PBEsol on r2SCAN geometries predicts that Ir vacancy hopping in IrO$_2$ in P4$_2$/mnm, No. 136 (self-diffusion, rich conditions limited only by precipitation of the pure elements or spontaneous vacancies, not by secondary compounds) (remark: the same calculation in r2SCAN missed its lab check; a lower path may be missing; diffusion in real samples may be far faster) has an activation energy of diffusion with equilibrium vacancies, Ir-rich of 7.65 eV and an activation energy of diffusion with equilibrium vacancies, O-rich of 5.00 eV.

rev-vdW-DF2 gives SiH3(NMe2) adsorbed on bare NiSi(010), in the setting Pnma, whose b is the shortest axis (molecular adsorption, coverage 0.89 nm⁻²) (remark: may include a relaxation of the slab itself; the thin slab distorts; the surface is metastable, as it has a lower form) a minimum Si-Ni distance between adsorbate Si and surface Ni of 2.23 Å.

r2SCAN+rVV10//rev-vdW-DF2 predicts that the reaction N2H4* + F* → NH2NH* + HF* on Rh(111) (remark: not checked against measurements; the slab's lower magnetic state isn't used) has a ΔE of reaction with adsorbates at infinite separation of -0.04 eV.

r2SCAN-D4/SMD//B3LYP-D4 predicts that the aqueous cleavage of the Si-C bond of Si(OH)3-CH2SiH3 (a cluster model of SiC or SiCO) by F⁻ with NH4⁺ (3 further explicit waters, etchant at 1 mol/L, its parts already together, associative path) (remark: this method missed its lab check; the change with temperature is unreliable) has a log10 of the per-bond transition state theory rate in s⁻¹ at 80 °C with 1 M preformed etchant complex of -7.7.

r2SCAN+rVV10//rev-vdW-DF2 predicts that CH$_3$CH(CH$_2$)CH$_3$-covered Al/Rh-terminated RhAl(110) (periodic surface cell of 1.01 square nanometres) (remark: not checked against measurements) has an average formation energy per adsorbate at a coverage of 1.0 nm⁻², relative to gas-phase CH$_4$ and H$_2$ of 2.52 eV, an average formation energy per adsorbate at a coverage of 3.0 nm⁻², relative to gas-phase CH$_4$ and H$_2$ of 2.48 eV, an average formation energy per adsorbate at a coverage of 4.0 nm⁻², relative to gas-phase CH$_4$ and H$_2$ of 2.46 eV, an average formation energy per adsorbate at a coverage of 4.9 nm⁻², relative to gas-phase CH$_4$ and H$_2$ of 2.74 eV and an average formation energy per adsorbate at a coverage of 5.9 nm⁻², relative to gas-phase CH$_4$ and H$_2$ of 3.25 eV.

r2SCAN + Landauer transport predicts that the Mn-containing symmetric tilt CSL boundary Σ13 (510)[001] in fcc-Cu (solute in place of Cu, solute density per area 1.02 nm⁻²) (remark: this method missed its lab check on pure metals' clean boundaries; the functionals differ widely on the added resistance; what a magnetic solute adds depends strongly on the functional; may not be converged) has a RA_↑ of 0.228 fΩ m² and a spin-down resistance-area product of 0.288 fΩ m².

r2SCAN-D4//PBE0-D3(BJ) gives the gas-phase reaction Al(N(CH3)2)(CH3)2 → Al(CH3) + N(CH3)3 (remark: not checked against measurements) a reaction enthalpy at 298 K of 278.9 kJ mol⁻¹.

r2SCAN+rVV10 gives a Mg atom (bonded to 4 C, and to 2 Si of the surface) of intact adsorbed MgCp2 on clean Si(100)-p(2×2) surface with asymmetric dimers (adsorption density 0.85 nm⁻²) (remark: partly dissociated, with a bond stretched by over 18%) a smallest bonded Mg–C distance of 2.42 Å, a longest Mg–C bond of 2.46 Å, a Mg–Si bond length to the surface of 2.72 Å and a vertical distance above the highest heavy atom of the adsorbate-free surface of 1.6 Å.

r2SCAN+rVV10 gives the band of the bend of OH bonded to Si (mixed with the rock of CH2 bonded to C and N; rock of CH3 bonded to C; the 2nd highest in wavenumber of 3 such; 2 modes per cell) at the reacting site after the step O-H* + Hf(NEtMe)4 → O-Hf(NEtMe)3* + HNEtMe on a-SiO$_2$ surface at a coverage of 4.1 OH/nm² (slab model with a cell area of 1.5 nm²) (remark: not checked against measurements; one small patch, and a learned potential made the glass; the product may have lower forms) an IR intensity per cell with the field normal to the surface of 4.2 km/mol.

LC-ωPBE-D3(BJ)/SMD//B3LYP-D4 gives the aqueous cleavage of the Si-Si bond of Si(OSiH3)(SiH3)(OH)-SiH3 (a cluster model of silicon with oxygen) by F⁻ (microsolvated by 3 extra waters, 1 mol/L etchant, associative route) (remark: this method missed its lab check) a ΔG of the reactant complex vs. separated reactants (25 °C) of 22.1 kJ mol⁻¹, a Gibbs energy of activation Δ‡G for TS1 measured from the isolated reactants (formation of the Si-F bond, 25 °C) of 55.4 kJ mol⁻¹, a free energy ΔG of the reaction intermediate referenced to infinitely separated reactants (adduct, 25 °C) of 34.0 kJ mol⁻¹, a ΔG(TS2) vs. separated reactants (Si-Si breaks, H transfer, 25 °C) of 64.8 kJ mol⁻¹ and a free energy of the product complex with respect to the isolated reactants at 25 °C of -67.6 kJ mol⁻¹.

RPBE//r2SCAN+rVV10 gives the reaction HCl(g) → Cl(surface) + 1/2 H2(g) on initially clean Pd(110) after adsorption of 9.3 Cl atoms per nm² (in-plane supercell area: 0.86 nm2) (remark: r2SCAN+rVV10 missed its lab check; a rebuilt layer, which a real surface needn't reach; its electronic state is in doubt; r2SCAN+rVV10's magnetism here may be an artefact) an average reaction energy from zero to this coverage of -0.10 eV.

DFT (r2SCAN) predicts that the vacancy left by removing one Si atom from the Si-terminated (211) surface of CuAl$_2$-type Ta$_2$Si (unreconstructed surface) (remark: not checked against measurements; its lowest form is Ta vacancy plus Ta on Si's site; may include the magnetism of the slab's underside; another, rearranged cut of this plane is lower; this ideal face wouldn't be stable in equilibrium) has an effective attempt frequency ν* (Vineyard) for migration along [-111] of 370 THz and a TS imaginary frequency, magnitude, [-111] direction of 3.2 THz.

r2SCAN with HSE06 band edges predicts that substitutional Si on the F site (Si$_{F}$) in CaF$_2$ in Fm-3m, No. 225 (dopant-favourable growth limit, (Δμ_Si, Δμ_F) = (-0.08, -5.8) eV with respect to the elements) (remark: an unsure finite-size correction; not checked against measurements) has an E$_f$(q = +5, E$_F$ = E$_{VBM}$) of -19.35 eV, an E$_f$(q = +4, E$_F$ = E$_{VBM}$) of -14.66 eV, an E$_f$(q = +3, E$_F$ = E$_{VBM}$) of -10.90 eV and a formation energy with the Fermi level at midgap of 3.26 eV.

rev-vdW-DF2 gives the bond scission of adsorbed CHNH$_2$ that gives CHNH* and H* on molybdenum (111) (remark: this method missed its lab check) an activation energy (E$_a$) relative to the adsorbed reactant state of 0.74 eV.

hybrid DFT (HSE06) gives Ce on Si's site in β-Si3N4 in P63/m a distance between Ce and its nearest neighbor N in the -3 charge state of 2.16 Å and an off-center displacement of Ce (charge state -3) of 0.30 Å.

HISS gives an Ir interstitial (Ir$_{i}$) in monoclinic HfO$_2$ (M$_{tot}$ = 1 μ_B at q = +2, M$_{tot}$ = 0 μ_B at q = +1) (remark: such values missed their lab check) a vertical PL energy, conduction band electron captured by the defect at q = +2 of 2.52 eV and an E$_{abs}$ for electron photoemission to the conduction band from q = +1 (vertical) of 4.53 eV.

r2SCAN+rVV10 predicts that an N atom (in a molecule with no bond to the surface; bonded to 2 F) of intact adsorbed NF3 on amorphous Al$_2$O$_3$ surface at a coverage of 7.2 F atoms per nm² (adsorption density 0.90 nm⁻²) (remark: one small patch, and a learned potential made the glass; the surface is metastable, as it has a lower form; partly dissociated, with a bond stretched by over 18%; at best metastable, as a reacted form is lower) has a smallest bonded N–F distance of 1.31 Å, a longest N–F bond of 1.32 Å and a vertical distance above the highest heavy atom of the adsorbate-free surface of 0.3 Å.

r2SCAN+rVV10 gives antipolar orthorhombic (Pbca) HfO$_2$ doped with 25 cat.% Sn (relaxed lattice parameters and positions (zero stress), one Hf$_{24}$Sn$_8$O$_{64}$ SQS, no configurational averaging) (remark: not checked against measurements) a shortest edge length of the pseudo-cubic unit cell of 4.991 Å, an intermediate pseudo-cubic cell parameter of 5.049 Å and a largest pseudocubic lattice parameter of 5.208 Å.

hybrid DFT (HSE06) predicts that the N–H complex (N$_{i}$–H$_{i}$) in 4H-SiC (M$_{tot}$ = 1 μ_B at q = +1, M$_{tot}$ = 0 μ_B at q = 0) (remark: such values missed their lab check) has an emission FWHM at 0 K for electron capture in charge state +1 of 0.50 eV.

scalar-relativistic Hartree-Fock predicts that the sodium–phosphorus neutral-atom pair in isolation (lowest-energy state found, with respect to the isolated atoms) (remark: not checked against measurements) has an interaction energy at a separation of 0.35 Å of 1093.8 eV, an interaction energy at a separation of 0.4 Å of 798.3 eV, an interaction energy at a separation of 0.45 Å of 608.3 eV, an interaction energy at a separation of 0.5 Å of 480.3 eV, an interaction energy at a separation of 0.6 Å of 281.7 eV and an interaction energy at a separation of 0.7 Å of 163.3 eV.

DFT (PBEsol) predicts that Mo6 on S-deficient monolayer MoS$_2$ (freestanding, one S vacancy per 16 top S sites) (most stable configuration found, no reaction with the surface) (remark: the same calculation in r2SCAN+rVV10 missed its lab check) has an E$_f$/atom, referenced to the bulk metal of 2.12 eV and an E$_b$ = (E$_{slab}$ + n E$_{atom}$ − E$_{cluster}$/slab)/n of 5.00 eV.

r2SCAN+rVV10 predicts that P21/c ZrO$_2$ with 9.38% of the cations replaced by Cd, charge-balanced by O vacancies at 4.69% site concentration (relaxed lattice parameters and positions (zero stress), one Zr$_{29}$Cd$_3$O$_{61}$ SQS, no configurational averaging) has an average clamped static dielectric constant of 19.9, a smallest principal component of the clamped static dielectric tensor of 17.4, a second-largest principal static permittivity at constant strain of 20.4 and a largest principal static ε$_r$ at constant strain of 21.9.

DFT (r2SCAN) gives wurtzite-structure GaN with 25% of its cation sites occupied by Sc ((0001) layer biaxially strained by -2%, one Ga$_{36}$Sc$_{12}$N$_{48}$ quasirandom cell, no configurational averaging) (remark: not checked against measurements) an a-axis lattice parameter of 3.208 Å and a unit-cell dimension along the c axis of 5.294 Å.

r2SCAN+rVV10//rev-vdW-DF2 gives the reaction Ni(iPr-amd)2(g) + 2 SiH4(g) → NiSi2(s) + 2 CH3CH(CH3)NCCH2(g) + 2 CH3CN(g) + C2H2(g) + 8 H2(g) (iPr-amd: N,N'-diisopropylacetamidinate) (remark: this method missed its lab check, putting depositions too far uphill) a reaction energy (electronic) of 8.09 eV, a reaction free energy at 200 °C with each gas at 1 bar of -0.20 eV, a reaction free energy at 300 °C with each gas at 1 bar of -1.63 eV and a reaction free energy at 400 °C with each gas at 1 bar of -3.08 eV.

ωB97M-V/SMD//B3LYP-D4 gives the second transition state in the aqueous cleavage of the Ge-N bond of Ge(OH)3-NHGeH3 (a cluster model of germanium oxynitride) by HF with H3O⁺ (3 further explicit waters, etchant at 1 mol/L, its parts already together, associative path; at this point: Ge-N breaks) a Wiberg bond order between the central Ge and the leaving N of 0.08, an intrinsic atomic orbital partial charge on the central germanium atom of 1.84 e and a charge of the departing N atom in the intrinsic atomic orbital basis of -0.94 e.

r2SCAN-D4//PBE0-D3(BJ) gives the gas-phase reaction Ga(OEt) → GaH + MeCHO (remark: not checked against measurements) a reaction enthalpy at 298 K of 202.0 kJ mol⁻¹.

RPBE//rev-vdW-DF2 predicts that the conversion of Ta(NH)F$_2$* to Ta(HF)NF* on N-terminated ε-TaN(10-11) has an activation energy (E$_a$) relative to the adsorbed reactant state of 1.98 eV.

detailed balance with unit sticking on r2SCAN+rVV10//rev-vdW-DF2 predicts that TiCl$_4$ adsorbed on the Al-terminated (110) surface of γ-TiAl (remark: the same calculation in rev-vdW-DF2 missed its lab check on binding energies; the slab's lower magnetic state isn't used) has a log10 of the thermal desorption rate constant k$_{des}$ in s⁻¹ at 200 °C of -9.9, a log10 of the thermal desorption rate constant k$_{des}$ in s⁻¹ at 300 °C of -5.2 and a log10 of the thermal desorption rate constant k$_{des}$ in s⁻¹ at 400 °C of -1.9.

ωB97X-D3(BJ) gives oxygen atom transfer between MoO$_2$Cl$_2$ and CO to give MoOCl$_2$ and CO$_2$ in the gas phase a Hirshfeld charge of Mo in the first product of 0.73 e, a C–O internuclear separation for the new bond in the second-listed product of 1.16 Å, a Mayer's bond order for the new carbon-oxygen bond in the second-listed product of 2.11 and a Hirshfeld charge of the carbon atom in the second product of 0.35 e.

ωB97M-V//ωB97X-D3(BJ) predicts that the gas-phase dissociative ionization e⁻ + W(NtBu)2(NMe2) → W(NtBu)2⁺ + NMe2 + 2 e⁻ (remark: not checked against measurements) has a thermochemical onset at 0 K of 10.63 eV.

LAK on r2SCAN geometries predicts that a Zn atom (bonded to 4 O; to 5 O without the defect; 3.80 Å from the defect) at an O vacancy (charge +2; the missing O was bonded to 2 Ga and 2 Zn; nearest metals Zn at 1.6 Å, Zn at 2.1 Å, Ga at 2.4 Å, Ga at 2.9 Å and Zn at 3.1 Å) in amorphous Ga-Zn oxide (Ga:Zn = 1:2) (remark: such values missed their lab check; a learned potential made the glass; includes a lasting rearrangement of the glass) has a ⁶⁷Zn NMR quadrupolar coupling parameter C_Q of -23.5 MHz.

HSE06 on r2SCAN geometries gives the O atom (of those within 4 Å) whose 1s level changes most at an O vacancy holding two H (charge 0) in amorphous indium gallium zinc oxide with an atomic ratio of In:Ga:Zn = 1:2:1 (remark: such values missed their lab check; a learned potential made the glass; some sites include a lasting rearrangement of the glass) a 4-site mean of the magnitude of C_Q = eQV_zz/h for O-17 of 3.58 MHz, a ¹⁷O NMR quadrupolar coupling magnitude abs(C_Q), lowest of 4 sites of 2.01 MHz, an upper end of the range of ¹⁷O C_Q magnitudes across 4 sites of 5.22 MHz and a ¹⁷O NQCC (C_Q) magnitude scatter (1σ, N = 4 sites) of 1.37 MHz.